First-principles data

crystal	system	theory	remark	energy relative to the separated atoms at R = 0.3 Å [eV]	energy relative to the separated atoms at R = 0.7 Å [eV]	energy relative to the separated atoms at R = 1.4 Å [eV]	energy relative to the separated atoms at R = 1.5 Å [eV]	energy relative to the separated atoms at R = 1.6 Å [eV]	energy relative to the separated atoms at R = 1.8 Å [eV]
isolated system of one neutral titanium atom and one neutral technetium atom	state: lowest found, energy reference: free atoms	scalar-relativistic CCSD(T)	not checked against measurements; less sure, as one determinant describes the pair poorly	6532.4	526.4	6.501	1.152	-1.561	-3.068